Computed values

crystal	symmetry	method	volume [Å³/atom]
InAlN2	P3m1	MACE-MPA-0 (machine-learned potential)	13.2